We ran HSE06 + spin-orbit coupling on holes in TaO(PO4) in Pnma and found that its S (600 K, doping 1e+18 cm⁻³) is 746 uV/K, its S (600 K, doping 1e+19 cm⁻³) is 548 uV/K, its S (600 K, doping 1e+20 cm⁻³) is 349 uV/K and its S (600 K, doping 1e+21 cm⁻³) is 145 uV/K.

We ran r2SCAN+U on CuCrSbO6 in P42nm (at 300 K) and found that its a-axis lattice thermal conductivity of a single 100 nm grain is 9.0 W m-1 K-1, its κ<sub>L</sub> along b in a single 100 nm grain is 9.0 W m-1 K-1 and its lattice thermal conductivity along the c axis within a single 100 nm grain is 8.6 W m-1 K-1.

We ran r2SCAN+rVV10 on Cd<sub>2</sub>ZnSe<sub>3</sub> in Imm2 and found that its distance between the nearest zinc and selenium atoms is 2.44 Å and its distance between the nearest cadmium and selenium atoms is 2.63 Å.

When holes in Al(IO3)3 in P63 is calculated with r2SCAN + spin-orbit coupling (remark: The holes are so heavy that they may hop rather than move in bands, which the calculation assumes), the S (300 K, doping 1e+18 cm⁻³) is 767 uV/K, the S (300 K, doping 1e+19 cm⁻³) is 569 uV/K, the S (300 K, doping 1e+20 cm⁻³) is 370 uV/K and the S (300 K, doping 1e+21 cm⁻³) is 164 uV/K.

When valence-band holes in Ba<sub>2</sub>Nb<sub>6</sub>O<sub>15</sub>(TeO<sub>3</sub>)<sub>2</sub> in C2/m is calculated with r2SCAN + spin-orbit coupling, the S (300 K, doping 1e+18 cm⁻³) is 700 uV/K, the S (300 K, doping 1e+19 cm⁻³) is 502 uV/K, the S (300 K, doping 1e+20 cm⁻³) is 309 uV/K and the S (300 K, doping 1e+21 cm⁻³) is 142 uV/K.

When tin sesquioxide (Sn<sub>2</sub>O<sub>3</sub>) in C2/m is calculated with r2SCAN + spin-orbit coupling, the intrinsic conductivity normalised by the scattering time τ along the axis of highest σ at 900 K is 0.0012 ×10¹⁸ per Ω m s, the second-largest principal value of intrinsic σ/τ at 900 K is 0.00087 ×10¹⁸ per Ω m s and the undoped σ/τ along the least conducting axis at 900 K is 0.00077 ×10¹⁸ per Ω m s.

When Na<sub>6</sub>Pb<sub>3</sub>P<sub>4</sub>S<sub>16</sub> in R3m is calculated with DFT-r2SCAN, the band center of the strongest IR absorption is 522 1/cm, the intensity of the strongest IR band is 3109 km/mol, the ΣI_IR is 10352 km/mol and the highest infrared-active longitudinal optical mode frequency is 568 1/cm.

When Sr<sub>3</sub>Lu<sub>4</sub>O<sub>9</sub> in R32 is calculated with DFT-r2SCAN, the distance between the nearest lutetium and oxygen atoms is 2.15 Å and the distance between the nearest strontium and oxygen atoms is 2.44 Å.

When RbCo<sub>2</sub>Se<sub>3</sub> in Cmcm (at 300 K) is calculated with DFT-r2SCAN (remark: metallic, and in good metals electrons carry most of the heat; the lattice part leaves out scattering by electrons, so may be too high), the a-axis lattice thermal conductivity is 0.37 W m-1 K-1, the lattice thermal conductivity κ<sub>l</sub> in the b direction is 0.21 W m-1 K-1 and the κ<sub>ph</sub> ∥ c is 1.3 W m-1 K-1.

When GaCu₂TbSr₂O₇ in No. 46 is calculated with DFT-r2SCAN, the Sr a-axis RMS displacement at 298 K is 0.076 Å, the rms displacement of Sr along the b axis at 298 K is 0.093 Å, the r.m.s. amplitude of thermal vibration of Sr along the c-axis at T = 298 K is 0.091 Å, the Tb a-axis RMS displacement at 298 K is 0.070 Å, the rms displacement of Tb along the b axis at 298 K is 0.067 Å and the r.m.s. amplitude of thermal vibration of Tb along the c-axis at T = 298 K is 0.066 Å.

We ran r2SCAN + spin-orbit coupling on holes in Ba3Sc2S6 in I4/mmm and found that its S (300 K, doping 1e+18 cm⁻³) is 485 uV/K, its S (300 K, doping 1e+19 cm⁻³) is 286 uV/K, its S (300 K, doping 1e+20 cm⁻³) is 97 uV/K and its S (300 K, doping 1e+21 cm⁻³) is 26 uV/K.

When In<sub>2</sub>AlN<sub>3</sub> in Cmc2<sub>1</sub> (at 600 K) is calculated with DFT-r2SCAN, the a-axis lattice thermal conductivity is 18 W m-1 K-1, the lattice thermal conductivity κ<sub>l</sub> in the b direction is 20 W m-1 K-1 and the κ<sub>ph</sub> ∥ c is 21 W m-1 K-1.